DFT results

We ran r2SCAN on HSE06 geometries on substitutional Al on the Hf site next to substitutional F on the O site (Al_Hf–F_O) in m-hafnia (charge +1, spin 1/2, on the O site with 3 Hf at a mean 2.08 Å, about C1 symmetry, nucleus: Hf with 7 O at 2.02 to 2.28 Å, 2.12 Å from the atom with the most spin) (remark: a lower, rearranged state exists; the isotropic part lacks core polarization) and found that its isotropic component of the ¹⁷⁷Hf hyperfine tensor is -20.5 MHz and its ¹⁷⁷Hf dipolar HFC A_dip (A∥ = A_iso + 2A_dip) is -0.82 MHz. We ran r2SCAN on HSE06 geometries on an oxygen divacancy (Va_O–Va_O) in zircon-type hafnium silicate (charge +1, spin 1/2, about C2v symmetry, nucleus: Hf with 6 O at 2.09 to 2.21 Å, 2.93 Å from the atom with the most spin) (remark: hardly checked against measurements for such a metal; the orbital term is left out, and may be large; the isotropic part lacks core polarization) and found that its isotropic component of the ¹⁷⁷Hf hyperfine tensor is -37.9 MHz and its ¹⁷⁷Hf dipolar HFC A_dip (A∥ = A_iso + 2A_dip) is 2.83 MHz. When a vacancy of O next to interstitial H in HfZrO4 (Pc) (polar orthorhombic phase, Hf and Zr in alternate (001) planes, charge -2, spin 1/2, on the O site with 1 Hf and 2 Zr at a mean 2.11 Å, about C1 symmetry, nucleus: Hf with 7 O at 2.02 to 2.28 Å, 3.39 Å from the atom with the most spin) is calculated with r2SCAN on HSE06 geometries (remark: hardly checked against measurements for such a metal; the isotropic part lacks core polarization), the isotropic component of the ¹⁷⁷Hf hyperfine tensor is -6.20 MHz and the ¹⁷⁷Hf dipolar HFC A_dip (A∥ = A_iso + 2A_dip) is -0.54 MHz.